{"formula": "YScTaNbO8", "sg": "P2", "xc": "MS2", "remark": "doubtful: it includes the strain energy of another functional's geometry", "ΔE_mix vs. P2 YScTa₂O₈ and P2 YScNb₂O₈ [meV atom⁻¹]": -0.366}